DFT results

DFT-LDA gives a neutral Zr-on-Na antisite in Na2ZrF6 (space group P-31m) (27-atom cell, from the pure elements) (remark: doubtful: it includes the strain energy of another functional's geometry) a ΔE_f of 4.72 eV.
r2SCAN meta-GGA gives half-Heusler MgLiAs a bulk modulus of 50 GPa.